Relaxed structures from a DFT study of As on O's site in In2O3 (Ia-3)

They can include metastable forms and reference structures, such as a clean host or a free molecule. Learned potentials proposed many of the starting structures, and made any amorphous part.

A periodic cell (AsIn64O95, charge +5), relaxed in HSE06:
160
Lattice="0 -10.157 -10.157 0 -10.157 10.157 -10.157 0 10.157" pbc="T T T"
In -2.249 -10.176 -7.594
O -0.99 -11.562 -6.423
O -1.468 -8.797 -6.04
In -2.58 -12.357 -5.086
In -0.019 -10.188 -5.058
O -1.422 -13.892 -4.11
O -3.74 -8.858 -4.072
O -1.035 -6.51 -3.874
O -4.131 -11.591 -3.731
O -1.388 -11.108 -3.686
In -2.194 -15.255 -2.586
In -2.223 -5.073 -2.55
In -2.925 -10.14 -2.544
In -0.15 -17.872 -2.233
In -5.111 -12.673 -2.2
In -0.012 -7.599 -2.221
O -3.633 -14.241 -1.4
O -0.856 -13.76 -1.419
O -6.449 -11.105 -1.412
O -1.377 -9.182 -1.439
O -0.984 -3.642 -1.37
O -4.156 -8.7 -1.326
O -1.549 -16.68 -0.977
O -3.685 -11.463 -0.989
O -1.409 -6.417 -1.029
In -2.591 -12.951 -0.06
In -7.614 -12.346 -0.003
In -5.097 -10.142 0.003
In -0.025 -10.15 -0.047
In -2.542 -7.951 -0.023
In -5.066 -5.068 0.025
In -2.527 -2.862 0.006
In -0.784 -16.41 0.928
O -3.573 -16.585 0.989
O -0.422 -14.338 0.976
O -1.403 -11.622 1
O -6.489 -8.832 1
O -3.651 -6.422 0.958
O -1.426 -1.25 0.991
O -0.967 -18.629 1.295
O -6.017 -11.62 1.335
O -0.961 -8.8 1.327
O -4.096 -3.65 1.347
O -3.898 -13.829 1.383
O -8.811 -11.079 1.414
O -3.721 -9.195 1.409
O -1.332 -4.068 1.404
O -6.391 -6.037 1.463
In -5.025 -7.641 2.217
In -7.235 -10.192 2.55
In -2.861 -5.07 2.533
In -2.218 -10.141 2.553
In -3.115 -15.295 2.692
In -7.834 -5.312 2.795
In -5.071 -12.695 2.894
In -5.074 -2.556 2.878
O -1.228 -16.078 3.107
In -10.063 -7.793 3.112
O -6.396 -14.293 3.649
O -9.172 -13.808 3.738
O -3.722 -11.156 3.656
O -8.764 -9.284 3.745
O -6.044 -8.74 3.74
O -4.088 -6.495 3.734
O -1.332 -6.058 3.652
O -6.402 -4.13 3.716
O -3.771 -0.97 3.666
O -4.128 -16.745 3.818
O -0.995 -11.583 3.77
O -6.474 -11.517 4.105
O -1.417 -8.817 4.092
O -3.654 -3.74 4.103
O -3.711 -13.922 4.179
O -8.796 -6.487 4.281
In -2.543 -7.29 5.05
In -0.02 -15.203 5.066
In -7.601 -13.048 5.05
In -2.563 -12.36 5.101
In -5.069 -10.165 5.072
In -0.016 -10.15 5.089
In -7.571 -8.017 5.15
In -5.033 -5.078 5.106
In -7.588 -2.879 5.108
In -2.645 -17.524 5.179
In -5.144 -15.258 5.152
O -1.426 -13.917 6.004
O -8.707 -11.492 6.003
O -3.651 -8.826 6.044
O -6.483 -6.423 6.041
O -6.567 -16.581 6.095
O -4.125 -11.606 6.41
O -9.222 -8.738 6.425
O -0.96 -6.49 6.445
O -8.817 -4.097 6.447
O -6.044 -3.671 6.446
O -6.474 -19.343 6.495
O -8.826 -14.282 6.528
O -6.08 -13.809 6.453
O -1.352 -11.149 6.494
O -6.412 -9.206 6.507
O -3.72 -6.07 6.505
O -3.797 -16.237 6.553
In -10.154 -12.613 7.091
In -5.085 -7.62 7.246
In -5.172 -17.791 7.319
In -7.279 -15.188 7.628
In -2.919 -10.217 7.582
In -7.977 -10.12 7.599
In -7.265 -5.081 7.61
In -5.056 -12.714 7.96
O -3.756 -14.277 8.739
O -9.232 -11.523 8.74
O -6.413 -11.115 8.672
O -8.81 -6.04 8.701
O -6.225 -16.626 8.835
O -1.408 -9.256 8.75
O -4.212 -8.82 8.763
O -6.02 -6.499 8.813
O -9.195 -1.353 8.814
O -9.075 -15.729 9.115
O -8.821 -18.78 9.172
O -3.67 -11.517 9.194
O -8.748 -8.808 9.188
O -6.438 -3.733 9.208
O -6.525 -13.88 9.255
As -9.566 -14.156 9.673
In -7.546 -12.225 10.046
In -2.74 -8.123 10.057
In -7.614 -7.271 10.139
In -10.149 -5.058 10.134
In -5.037 -5.1 10.133
In -10.155 -20.277 10.172
In -5.114 -10.197 10.156
In -7.586 -17.452 10.251
O -6.527 -8.84 11.126
O -8.73 -3.713 11.121
O -6.066 -11.591 11.491
O -8.791 -11.299 11.526
O -9.172 -6.489 11.474
O -3.767 -9.214 11.582
O -6.358 -6.052 11.578
O -9.008 -16.822 11.724
In -5.126 -7.664 12.368
In -10.146 -2.517 12.356
In -10.141 -12.594 12.474
In -7.281 -10.179 12.702
In -7.951 -5.08 12.673
In -10.148 -7.626 13.007
O -9.119 -13.902 13.724
O -8.836 -9.232 13.781
O -6.076 -8.757 13.903
O -6.514 -11.532 14.241
O -8.733 -6.437 14.239
In -7.649 -7.971 15.222
In -10.146 -5.089 15.204
In -5.132 -10.189 15.251
O -8.747 -11.507 16.191
O -9.224 -8.743 16.583
In -10.155 -12.681 17.433
In -7.987 -10.148 17.768

A periodic cell (AsIn64O95, charge +4, net moment 1 μB), relaxed in HSE06:
160
Lattice="0 -10.157 -10.157 0 -10.157 10.157 -10.157 0 10.157" pbc="T T T"
In -2.224 -10.17 -7.597
O -0.978 -11.583 -6.417
O -1.437 -8.843 -6.034
In -2.553 -12.363 -5.074
In -0.011 -10.199 -5.047
O -1.412 -13.897 -4.07
O -3.681 -8.833 -4.106
O -1.004 -6.51 -3.837
O -4.107 -11.583 -3.728
O -1.356 -11.137 -3.654
In -2.181 -15.268 -2.55
In -2.203 -5.072 -2.565
In -2.899 -10.151 -2.54
In -0.077 -17.835 -2.219
In -5.081 -12.683 -2.192
In -0.008 -7.607 -2.218
O -3.61 -14.247 -1.367
O -0.732 -13.925 -1.384
O -6.432 -11.108 -1.424
O -1.356 -9.182 -1.437
O -0.97 -3.644 -1.381
O -4.124 -8.72 -1.343
O -1.475 -16.672 -0.953
O -3.674 -11.492 -0.965
O -1.407 -6.412 -1.018
In -7.611 -12.34 -0.015
In -0.028 -10.168 -0.03
In -5.089 -10.137 -0.007
In -2.53 -7.949 -0.023
In -5.049 -5.073 0.005
In -2.519 -2.863 -0.003
In -2.65 -12.995 0.088
O -3.485 -16.544 0.993
In -0.92 -16.195 1.017
O -1.442 -11.508 0.972
O -6.489 -8.801 0.986
O -3.648 -6.417 0.962
O -1.424 -1.259 0.982
O -0.966 -18.652 1.306
O -6.055 -11.563 1.335
O -0.952 -8.759 1.328
O -4.093 -3.652 1.341
O -4.186 -13.815 1.38
O -8.822 -11.08 1.407
O -3.726 -9.175 1.404
O -6.413 -6.034 1.43
O -1.328 -4.072 1.393
O -1.453 -14.2 1.483
In -5.031 -7.629 2.209
In -0.128 -12.66 2.275
In -7.248 -10.165 2.534
In -2.856 -5.067 2.531
In -2.217 -10.111 2.553
In -3.075 -15.156 2.674
In -7.837 -5.296 2.761
In -5.129 -12.659 2.906
In -5.059 -2.551 2.877
In -10.061 -7.797 3.06
O -1.283 -16.218 3.358
O -3.737 -11.123 3.65
O -6.424 -14.281 3.665
O -9.183 -13.815 3.722
O -8.765 -9.28 3.737
O -6.045 -8.726 3.736
O -4.088 -6.49 3.734
O -1.328 -6.045 3.657
O -6.4 -4.128 3.704
O -3.748 -0.975 3.66
O -4.117 -16.677 3.77
O -1.003 -11.561 3.767
O -6.5 -11.491 4.116
O -1.406 -8.801 4.098
O -3.641 -3.738 4.106
O -3.725 -13.858 4.183
O -8.755 -6.501 4.235
In -0.029 -15.234 5.032
In -7.614 -13.042 5.049
In -2.583 -17.475 5.092
In -5.112 -15.245 5.116
In -2.558 -12.331 5.1
In -5.067 -10.147 5.072
In -0.003 -10.146 5.079
In -2.532 -7.276 5.061
In -5.028 -5.073 5.108
In -7.585 -2.883 5.085
In -5.093 -0.02 5.084
In -7.57 -8.013 5.15
O -1.414 -13.906 5.989
O -8.706 -11.495 6.034
O -3.645 -8.81 6.047
O -6.474 -6.421 6.048
O -6.513 -16.594 6.05
O -6.039 -13.794 6.438
O -4.114 -11.576 6.416
O -9.203 -8.746 6.433
O -0.956 -6.497 6.447
O -8.809 -4.11 6.407
O -6.03 -3.661 6.437
O -6.439 -19.345 6.487
O -3.756 -16.219 6.511
O -8.787 -14.271 6.478
O -1.339 -11.137 6.495
O -6.405 -9.2 6.517
O -3.714 -6.058 6.516
In -10.125 -12.655 7.155
In -5.102 -17.792 7.281
In -5.075 -7.614 7.258
In -7.202 -15.21 7.556
In -2.898 -10.193 7.587
In -7.97 -10.133 7.61
In -7.265 -5.077 7.6
In -5.046 -12.697 7.958
O -3.744 -14.264 8.727
O -6.41 -11.124 8.687
O -1.374 -9.236 8.737
O -8.801 -6.051 8.7
O -6.125 -16.636 8.813
O -8.884 -15.947 8.771
O -9.214 -11.574 8.779
O -4.178 -8.799 8.779
O -6.02 -6.502 8.821
O -9.185 -1.367 8.797
O -8.777 -18.833 9.169
O -6.537 -13.897 9.25
O -3.66 -11.506 9.194
O -8.744 -8.832 9.2
O -6.456 -3.734 9.179
As -9.497 -14.543 9.65
In -7.56 -12.261 10.054
In -2.681 -8.108 10.073
In -7.61 -7.285 10.145
In -10.139 -5.06 10.129
In -5.061 -5.097 10.147
In -10.148 -20.278 10.16
In -7.58 -17.438 10.195
In -5.103 -10.187 10.16
O -6.522 -8.851 11.131
O -8.719 -3.714 11.112
O -6.061 -11.598 11.486
O -8.815 -11.391 11.545
O -9.162 -6.482 11.475
O -9.089 -16.715 11.642
O -3.756 -9.199 11.584
O -6.36 -6.081 11.582
In -10.143 -2.52 12.347
In -5.094 -7.649 12.373
In -7.284 -10.206 12.694
In -7.948 -5.081 12.675
In -10.141 -7.614 13.011
O -9.153 -13.926 13.657
O -8.823 -9.234 13.766
O -6.056 -8.764 13.89
O -6.493 -11.531 14.242
O -8.727 -6.443 14.244
In -7.622 -7.981 15.208
In -10.14 -5.086 15.215
O -8.737 -11.511 16.174
O -9.193 -8.74 16.573
In -10.146 -12.688 17.41
In -7.964 -10.154 17.756

A periodic cell (AsIn64O95, charge +2, net moment 1 μB), relaxed in HSE06:
160
Lattice="0 -10.157 -10.157 0 -10.157 10.157 -10.157 0 10.157" pbc="T T T"
In -2.217 -10.19 -7.617
O -0.981 -11.591 -6.419
O -1.447 -8.844 -6.015
In -2.553 -12.368 -5.075
In -0.014 -10.202 -5.047
O -1.418 -13.897 -4.059
O -3.696 -8.848 -4.102
O -1.009 -6.508 -3.865
O -4.114 -11.589 -3.733
O -1.365 -11.135 -3.659
In -2.189 -5.075 -2.586
In -2.161 -15.255 -2.501
In -2.902 -10.156 -2.541
In -0.058 -17.808 -2.174
In -5.085 -12.688 -2.194
In -0.011 -7.601 -2.23
O -3.623 -14.238 -1.362
O -0.729 -13.87 -1.366
O -6.432 -11.11 -1.426
O -1.363 -9.171 -1.446
O -0.95 -3.651 -1.394
O -4.123 -8.725 -1.344
O -3.683 -11.488 -0.969
O -1.411 -6.413 -1.035
O -1.471 -16.661 -0.879
In -7.612 -12.343 -0.013
In -5.091 -10.137 -0.005
In -0.029 -10.144 -0.028
In -2.53 -7.947 -0.028
In -5.018 -5.08 -0.01
In -2.511 -2.882 -0.017
In -2.663 -12.976 0.101
O -3.622 -16.572 0.993
In -0.717 -15.963 1.001
O -1.458 -11.456 0.967
O -6.478 -8.805 0.988
O -3.629 -6.419 0.968
O -1.418 -1.327 0.971
O -0.978 -18.841 1.345
O -6.055 -11.561 1.336
O -0.96 -8.733 1.333
O -4.077 -3.658 1.339
O -4.235 -13.82 1.364
O -8.815 -11.098 1.409
O -3.729 -9.17 1.406
O -6.381 -6.026 1.421
O -1.323 -4.106 1.393
O -1.551 -14.083 1.578
In -5.029 -7.626 2.212
In -0.134 -12.623 2.278
In -7.252 -10.163 2.535
In -2.85 -5.071 2.539
In -3.092 -15.189 2.635
In -2.221 -10.097 2.557
In -7.822 -5.332 2.762
In -5.13 -12.667 2.906
In -5.068 -2.557 2.855
In -10.085 -7.831 3.022
O -1.238 -16.211 3.243
O -3.74 -11.121 3.65
O -6.431 -14.284 3.664
O -9.189 -13.818 3.726
O -8.767 -9.29 3.743
O -6.044 -8.724 3.739
O -4.082 -6.494 3.744
O -1.328 -6.037 3.687
O -6.395 -4.14 3.703
O -3.751 -0.987 3.653
O -4.109 -16.694 3.776
O -1.002 -11.538 3.781
O -6.496 -11.491 4.116
O -1.414 -8.788 4.11
O -3.642 -3.741 4.104
O -3.723 -13.872 4.167
O -8.765 -6.507 4.242
In -0.036 -15.235 4.992
In -2.598 -17.497 5.1
In -10.138 -15.236 5.083
In -5.11 -15.249 5.11
In -7.615 -13.04 5.053
In -2.563 -12.333 5.092
In -5.066 -10.144 5.078
In -0.009 -10.131 5.095
In -7.576 -8.012 5.148
In -2.527 -7.264 5.091
In -5.02 -5.073 5.116
In -7.59 -2.888 5.066
In -5.101 -0.03 5.07
O -6.514 -16.595 6.049
O -1.411 -13.906 5.968
O -8.71 -11.495 6.028
O -6.465 -6.423 6.047
O -3.644 -8.806 6.057
O -6.03 -13.792 6.419
O -4.107 -11.568 6.417
O -9.204 -8.743 6.432
O -8.814 -4.113 6.383
O -6.036 -3.659 6.43
O -6.443 -19.354 6.48
O -3.758 -16.229 6.511
O -8.783 -14.261 6.481
O -1.341 -11.138 6.505
O -6.402 -9.194 6.522
O -0.949 -6.485 6.487
O -3.703 -6.047 6.539
In -10.127 -12.648 7.178
In -5.107 -17.8 7.277
In -5.065 -7.613 7.279
In -7.191 -15.202 7.568
In -2.89 -10.178 7.609
In -7.97 -10.122 7.614
In -7.276 -5.079 7.586
In -5.035 -12.699 7.955
O -3.7 -14.269 8.715
O -9.236 -11.493 8.749
O -6.429 -11.138 8.688
O -1.364 -9.218 8.745
O -8.813 -6.038 8.689
O -6.091 -16.654 8.811
O -8.822 -15.933 8.785
O -4.156 -8.783 8.806
O -6.046 -6.502 8.815
O -9.184 -1.377 8.793
O -8.758 -18.853 9.166
O -6.427 -13.899 9.205
O -3.659 -11.507 9.191
O -8.754 -8.799 9.197
O -6.475 -3.735 9.165
As -9.44 -14.48 9.689
In -7.612 -12.332 10.012
In -2.647 -8.076 10.14
In -10.142 -5.065 10.123
In -5.093 -5.101 10.146
In -10.155 -20.303 10.162
In -7.56 -17.442 10.18
In -5.115 -10.198 10.154
In -7.626 -7.279 10.15
O -6.537 -8.859 11.123
O -8.72 -3.721 11.111
O -6.093 -11.628 11.463
O -8.832 -11.363 11.532
O -9.186 -6.482 11.478
O -3.772 -9.222 11.588
O -6.41 -6.085 11.585
O -9.014 -16.861 11.681
In -10.147 -2.536 12.344
In -5.109 -7.655 12.357
In -7.301 -10.216 12.671
In -7.964 -5.081 12.682
In -10.15 -7.606 13.023
O -9.145 -13.931 13.623
O -8.83 -9.231 13.768
O -6.066 -8.768 13.883
O -6.501 -11.535 14.227
O -8.736 -6.44 14.255
In -7.625 -7.982 15.207
O -8.734 -11.508 16.17
O -9.198 -8.725 16.582
In -10.141 -12.691 17.399
In -7.969 -10.151 17.759

A periodic cell (AsIn64O95, charge +3), relaxed in HSE06:
160
Lattice="0 -10.157 -10.157 0 -10.157 10.157 -10.157 0 10.157" pbc="T T T"
In -2.2 -10.177 -7.613
In -0.017 -7.659 -7.255
O -0.977 -11.599 -6.425
O -1.435 -8.831 -6.057
In -2.543 -12.361 -5.08
In -0.023 -10.178 -5.091
O -1.405 -13.901 -4.094
O -3.653 -8.823 -4.123
O -4.113 -11.585 -3.744
O -1.353 -11.145 -3.661
O -1.004 -6.483 -3.736
In -0.014 -12.712 -2.877
In -2.891 -10.164 -2.558
In -2.179 -15.226 -2.545
In -2.233 -5.063 -2.533
In -5.077 -12.702 -2.201
In -0.012 -7.581 -2.21
O -1.383 -9.13 -1.459
O -3.703 -14.263 -1.416
O -6.43 -11.129 -1.427
O -0.935 -13.845 -1.291
O -4.137 -8.737 -1.34
O -1.039 -3.634 -1.343
O -1.305 -16.64 -1.008
O -3.65 -11.499 -0.984
O -1.458 -6.388 -0.976
In -5.064 -15.23 -0.011
In -2.535 -13.016 -0.001
In -7.616 -12.363 -0.009
In -10.154 -10.162 0.02
In -5.077 -10.197 0
In -0.109 -10.075 -0.022
In -2.562 -7.955 -0.027
In -0.017 -5.074 -0.002
In -2.561 -2.88 0.027
In -0.143 -15.319 0.132
In -5.015 -5.214 0.071
O -3.602 -16.558 0.944
O -1.415 -11.493 0.983
O -6.504 -8.907 0.971
O -3.638 -6.456 1.008
O -1.436 -1.343 0.972
O -0.963 -18.904 1.334
O -6.054 -11.623 1.348
O -1.01 -8.701 1.337
O -4.063 -13.821 1.35
O -8.82 -11.131 1.404
O -3.737 -9.209 1.406
O -1.359 -4.111 1.422
O -4.124 -3.677 1.353
O -1.281 -14.217 1.48
O -6.41 -6.223 1.542
In -0.008 -2.547 2.182
In -5.031 -7.706 2.257
In -2.872 -15.235 2.547
In -2.205 -10.141 2.543
In -7.284 -10.204 2.551
In -2.877 -5.072 2.57
In -7.897 -5.238 2.737
In -5.067 -12.702 2.879
In -5.091 -2.549 2.876
O -1.334 -16.21 3.644
O -3.732 -11.128 3.645
O -3.746 -0.991 3.637
O -4.08 -16.662 3.719
O -6.413 -14.274 3.718
O -9.178 -13.818 3.71
O -0.975 -11.563 3.741
O -8.814 -9.211 3.661
O -6.063 -8.772 3.741
O -1.343 -6.056 3.656
O -6.402 -4.125 3.69
O -4.095 -6.511 3.752
O -3.647 -13.886 4.109
O -6.49 -11.522 4.125
O -1.409 -8.811 4.102
O -3.653 -3.741 4.117
O -8.789 -6.471 4.172
In -5.017 -15.238 5.046
In -0.022 -5.078 5.024
In -2.531 -17.441 5.075
In -0.038 -15.217 5.101
In -7.639 -13.038 5.056
In -2.52 -12.342 5.057
In -5.074 -10.15 5.057
In -7.612 -7.978 5.081
In -2.544 -7.282 5.067
In -5.055 -5.076 5.108
In -7.618 -2.885 5.094
In -5.067 -0.023 5.061
O -6.429 -16.661 5.901
O -8.754 -11.538 6.047
O -3.662 -8.812 6.044
O -6.498 -6.419 6.039
O -1.451 -13.877 6.065
O -8.822 -14.338 6.447
O -4.083 -11.568 6.366
O -9.224 -8.719 6.392
O -0.957 -6.509 6.421
O -6.054 -3.659 6.429
O -6.428 -19.356 6.463
O -3.756 -16.202 6.51
O -1.337 -11.109 6.49
O -6.42 -9.173 6.48
O -3.71 -6.056 6.515
O -8.834 -4.097 6.511
O -6.084 -13.849 6.583
In -5.059 -17.827 7.248
In -7.282 -15.436 7.3
In -0.015 -12.679 7.285
In -5.081 -7.602 7.272
In -8.007 -10.087 7.518
In -2.887 -10.149 7.582
In -7.282 -5.075 7.616
In -0.161 -7.805 7.848
In -4.984 -12.62 7.885
O -6.349 -11.073 8.599
O -6.141 -16.67 8.732
O -9.307 -11.407 8.737
O -8.831 -6.039 8.73
O -3.886 -14.257 8.757
O -1.372 -9.254 8.757
O -4.073 -8.712 8.802
O -6.052 -6.494 8.812
O -9.188 -1.358 8.805
O -8.777 -18.781 9.103
O -8.441 -15.407 9.112
O -3.646 -11.494 9.164
O -8.735 -8.808 9.184
O -6.484 -3.735 9.185
As -7.401 -14.216 9.968
In -7.68 -11.762 10.048
In -7.619 -7.261 10.147
In -7.572 -17.508 10.249
In -5.006 -10.105 10.15
In -2.525 -7.971 10.175
O -6.496 -8.82 11.094
O -8.746 -3.736 11.111
O -8.516 -14.053 11.331
O -9.186 -16.702 11.495
O -6.034 -11.52 11.452
O -9.178 -6.495 11.494
O -8.872 -11.081 11.601
O -3.719 -9.163 11.587
O -6.396 -6.042 11.583
In -5.066 -7.602 12.338
In -10.151 -12.654 12.417
In -7.238 -10.137 12.71
In -7.951 -5.082 12.688
In -10.156 -7.611 13.024
O -8.814 -9.202 13.778
O -9.19 -13.83 13.9
O -6.02 -8.75 13.864
O -6.505 -11.518 14.235
O -8.732 -6.434 14.259
In -10.148 -10.171 15.212
In -7.616 -8.017 15.158
O -8.736 -11.502 16.201
O -9.175 -8.757 16.538
In -7.943 -10.161 17.751

A periodic cell (AsIn64O95, charge +1), relaxed in HSE06:
160
Lattice="0 -10.157 -10.157 0 -10.157 10.157 -10.157 0 10.157" pbc="T T T"
In -2.193 -10.165 -7.605
In -0.015 -7.658 -7.262
O -0.974 -11.585 -6.416
O -1.43 -8.816 -6.037
In -2.538 -12.353 -5.068
In -5.067 -10.159 -5.066
In -0.013 -10.167 -5.077
O -1.425 -13.888 -4.096
O -3.66 -8.807 -4.099
O -4.104 -11.578 -3.729
O -1 -6.475 -3.737
O -1.338 -11.134 -3.645
In -2.196 -15.237 -2.559
In -2.883 -10.162 -2.54
In -2.236 -5.058 -2.532
In -0.045 -17.857 -2.228
In -5.07 -12.707 -2.2
In -0.011 -7.572 -2.206
O -3.714 -14.262 -1.42
O -6.413 -11.158 -1.425
O -1.363 -9.131 -1.449
O -1.038 -3.651 -1.354
O -0.923 -13.842 -1.33
O -4.109 -8.766 -1.335
O -1.485 -16.601 -0.999
O -3.635 -11.513 -0.969
O -1.451 -6.394 -0.973
In -0.062 -15.377 -0.005
In -5.061 -15.227 -0.003
In -2.51 -13.049 -0.013
In -7.614 -12.379 -0.004
In -5.074 -10.2 0.004
In -0.076 -10.08 -0.02
In -2.562 -7.952 -0.018
In -0.016 -5.069 0.001
In -2.561 -2.876 0.017
In -5.053 -5.176 0.091
O -3.646 -16.554 0.99
O -1.403 -11.498 0.967
O -6.494 -8.904 0.974
O -3.638 -6.435 1.001
O -1.436 -1.35 0.979
O -0.97 -18.923 1.345
O -0.993 -8.711 1.34
O -1.271 -14.264 1.421
O -4.059 -13.809 1.355
O -6.051 -11.632 1.35
O -8.817 -11.158 1.422
O -3.727 -9.203 1.413
O -1.343 -4.109 1.421
O -4.077 -3.648 1.378
O -6.43 -6.226 1.516
In -0.013 -12.68 2.198
In -5.055 -7.688 2.228
In -0.004 -2.547 2.194
In -7.282 -10.198 2.542
In -2.194 -10.146 2.541
In -2.873 -15.221 2.553
In -2.875 -5.065 2.565
In -5.073 -12.709 2.893
In -5.075 -2.523 2.877
O -1.347 -16.209 3.649
O -3.728 -11.125 3.643
O -1.342 -6.049 3.648
O -6.419 -4.111 3.64
O -6.419 -14.271 3.722
O -9.182 -13.81 3.721
O -0.962 -11.574 3.727
O -8.812 -9.211 3.667
O -6.057 -8.765 3.737
O -4.099 -6.508 3.74
O -3.732 -0.965 3.669
O -4.106 -16.629 3.761
O -3.661 -13.883 4.131
O -6.489 -11.516 4.127
O -1.413 -8.813 4.099
O -8.769 -6.445 4.132
O -3.661 -3.729 4.122
In -2.549 -17.426 5.086
In -5.071 -15.218 5.123
In -0.023 -15.231 5.064
In -7.625 -13.042 5.095
In -2.52 -12.338 5.056
In -5.072 -10.143 5.058
In -7.614 -7.96 5.062
In -2.54 -7.272 5.072
In -5.076 -5.073 5.075
In -0.028 -5.074 5.052
In -7.617 -2.892 5.055
O -6.504 -16.592 6.031
O -1.432 -13.884 6.039
O -3.658 -8.804 6.043
O -6.507 -6.409 6.033
O -8.736 -11.503 6.057
O -8.85 -14.286 6.439
O -4.069 -11.542 6.376
O -9.212 -8.699 6.4
O -0.983 -6.516 6.407
O -6.057 -3.652 6.414
O -6.429 -19.357 6.494
O -3.757 -16.202 6.529
O -1.332 -11.12 6.487
O -6.42 -9.152 6.468
O -3.743 -6.04 6.494
O -8.824 -4.113 6.455
O -6.082 -13.812 6.568
In -5.083 -17.806 7.289
In -10.139 -12.699 7.295
In -0.009 -12.708 7.264
In -5.078 -7.594 7.265
In -7.417 -15.399 7.525
In -7.99 -10.072 7.542
In -2.852 -10.117 7.59
In -7.276 -5.069 7.603
In -4.997 -12.593 7.894
O -6.311 -10.973 8.624
O -8.902 -16.385 8.712
O -8.829 -6.015 8.724
O -6.067 -16.741 8.823
O -3.859 -14.226 8.751
O -9.244 -11.402 8.775
O -1.338 -9.21 8.751
O -4.061 -8.683 8.803
O -6.052 -6.491 8.809
O -9.187 -1.478 8.806
O -8.731 -19.066 9.18
O -3.629 -11.463 9.167
O -8.731 -8.776 9.191
O -6.484 -3.749 9.18
As -7.245 -14.072 9.738
In -7.573 -11.73 10.133
In -7.623 -17.54 10.163
In -4.978 -10.051 10.162
In -2.522 -7.952 10.188
In -7.618 -7.235 10.155
In -10.153 -0.041 10.159
O -8.59 -14.189 11.011
O -6.5 -8.77 11.121
O -8.739 -3.749 11.12
O -9.198 -16.752 11.502
O -5.954 -11.382 11.546
O -9.187 -6.493 11.498
O -8.843 -11.088 11.636
O -3.712 -9.129 11.615
O -6.413 -6.01 11.587
In -5.078 -7.568 12.372
In -7.962 -5.07 12.707
In -7.927 -15.364 12.754
In -7.228 -10.087 12.76
In -10.154 -7.606 13.035
O -9.171 -13.84 13.799
O -8.81 -9.175 13.811
O -6.028 -8.701 13.917
O -6.493 -11.501 14.266
O -8.739 -6.423 14.266
In -10.148 -10.16 15.226
In -7.629 -7.969 15.238
O -8.738 -11.519 16.185
O -9.182 -8.764 16.566
In -7.954 -10.2 17.769
